Calculated properties

r²SCAN run on BiCdVO₅ (space group Pna2₁) finished: electron density of states mass = 2.7 m_e, effective density of conduction states at 300 K = 1.1e+20 per cm³, distance to the next conduction band = 0.00 eV, hole mass = 2.5 m_e, hole density of states mass = 2.7 m_e, effective density of valence states at 300 K = 1.1e+20 per cm³
r²SCAN run on Lu₂HfIr₃ (space group P4/mmm) finished: reflectance (450 nm) = 36 %, reflectance (550 nm) = 47 %, reflectance (633 nm) = 58 %, reflectance (650 nm) = 60 %
r²SCAN+rVV10 run on PuBr4 (space group C2/m) finished: sizes of spin moments (with spin-orbit coupling, Pu) = 3.83 μB, net spin moment (with spin-orbit coupling) = 3.88 μB per formula unit
r²SCAN run on InAs₃O₉ (space group Cc) finished: distance to the next valence band = 0.04 eV
r²SCAN run on Na₂EuP₄O₁₂ (space group P4/nbm) finished: magnetic moment = 0.37 μB/atom
r²SCAN run on CaPdZn₄ (space group F4̄3m) finished: bulk modulus = 90 GPa
r²SCAN+rVV10 shifted to the HSE06 gap run on C₁₄H₁₂N₂O₄SZn (space group P1̄) finished: onset of direct absorption at 1 per μm = 3.57 eV, calculated onset above band gap = 0.12 eV, onset of direct absorption at 10 per μm = 3.77 eV, direct absorption at 589 nm = 0.00 per μm, efficiency of an ideal solar cell 0.5 μm thick by direct absorption = 1.0 %
r²SCAN run on TiCu5Zn6 (space group Immm) finished: mean Bader charge (Ti) = 1.25 e, mean Bader charge (Cu) = -0.26 e, mean Bader charge (Zn) = 0.01 e
r²SCAN run on RbBa₂PuO₆ (space group P2₁/c) finished: electron density of states mass = 16 m_e, effective density of conduction states at 300 K = 1.6e+21 per cm³, distance to the next conduction band of its spin = 0.00 eV, distance to the conduction bottom of the other spin = 0.15 eV, hole mass = 4.6 m_e, hole density of states mass = 3.3 m_e
r²SCAN run on La₃Zr₂TaN₆ (space group C2/m) finished: elastic constant (C11) = 350 GPa, elastic constant (C12) = 86.7 GPa, elastic constant (C13) = 141 GPa, elastic constant (C22) = 352 GPa, elastic constant (C23) = 142 GPa, elastic constant (C33) = 349 GPa
r²SCAN+rVV10 run on In₂S₅ (space group Cc) finished: electron density of states mass = 0.34 m_e, effective density of conduction states at 300 K = 5.1e+18 per cm³, distance to the next conduction band = 0.61 eV, hole mass = 2.1 m_e, hole density of states mass = 4.2 m_e, effective density of valence states at 300 K = 2.1e+20 per cm³
r²SCAN run on AuAsF6 (space group F-43m) finished: electrons per atom (filled shells, F 2p) = 5.5, band centre from the valence band top (filled shells, F 2p) = -4.38 eV
r²SCAN+SOC run on NaUO2(BO3) (space group Pbcm) finished: valence spin splitting = 0.00 meV, valence spin splitting coefficient α = 0.00 eV Å, conduction spin splitting = 0.00 meV, conduction spin splitting coefficient α = 0.00 eV Å
r²SCAN run on PbNpZrO6 (space group P-31c) finished: formation energy = -2.83 eV/atom
r²SCAN run on Sc₂Ni₄ZnGa₃ (space group P4̄m2) finished: mean Bader charge (Sc) = 1.62 e, mean Bader charge (Ni) = -0.68 e, mean Bader charge (Zn) = -0.06 e, mean Bader charge (Ga) = -0.16 e
r²SCAN+rVV10 run on AuBi₂ (space group Pa3̄) finished: interband ε2 (0.5 eV) = 78, interband ε2 (0.75 eV) = 51, interband ε2 (1 eV) = 52, interband ε2 (1.25 eV) = 48, interband ε2 (1.5 eV) = 46, interband ε2 (2 eV) = 26
r²SCAN run on LiTlP₂O₇ (space group P2₁) finished: electron effective mass = 0.78 m_e
r²SCAN run on MgInVS₄ (space group Imma) finished: energy above hull = 50 meV/atom, cohesive energy = 4.10 eV/atom, density = 3.61 g/cm³
r²SCAN run on FeCo₆ (space group R3̄m) finished: absorption of a small sphere in water (400 to 700 nm) = 16 μm²/μm³, absorption of a small sphere in water (700 to 1350 nm) = 4.6 μm²/μm³
r²SCAN+U run on SrMnO(BO₃) (space group Pnma) finished: magnetic moment = 0.57 μB/atom
r²SCAN+U run on Mn3V2O8 (space group Cmce) finished: mean Bader basin volume (Mn) = 9.5 Å³, mean Bader basin volume (V) = 7.5 Å³, mean Bader basin volume (O) = 13.9 Å³
r²SCAN+rVV10 run on Ba₃Au₂As₄ (space group C2/m) finished: mean Bader charge (Ba) = 1.35 e, mean Bader charge (Au) = -0.61 e, mean Bader charge (As) = -0.71 e
r²SCAN shifted to the HSE06 gap run on LaPrNd₂O₄Se₃ (space group Amm2) (remark: 4f levels left out) finished: calculated onset above band gap = 0.15 eV, onset of direct absorption at 10 per μm = 2.41 eV, direct absorption at 589 nm = 0.00 per μm, efficiency of an ideal solar cell 0.5 μm thick by direct absorption = 15.1 %
r²SCAN run on YCu₆O₈ (space group Fm3̄m) finished: mean Bader basin volume (Y) = 11.2 Å³, mean Bader basin volume (Cu) = 14.1 Å³, mean Bader basin volume (O) = 11.9 Å³